Simulation summary

crystal & symmetry & theory & hull distance [meV/atom] & E_coh [eV/atom] & crystallographic density Dx [g cm⁻³] & formation energy with SOC [eV/atom] \\
\hline
Bi4In2S9 & P-3c1 & r²SCAN+rVV10 & 69 & 3.37 & 5.88 & -0.405 \\